Simulation summary

1. rutile (titania), Ni replacing Ti, charge +2, spin 1, about Cs symmetry, nucleus: O with 1 Ni at 1.87 Å and 2 Ti at 1.92 to 2.09 Å, 2.62 Å from the atom with the most spin: r2SCAN on HSE06 geometries (remark: a lower, rearranged state exists; the ground state is unsure; in a test radical the isotropic part was over 25% off the all-electron value) ¹⁷O isotropic hyperfine coupling constant -4.88 MHz, A_dip(¹⁷O) (A∥ = A_iso + 2A_dip) -1.65 MHz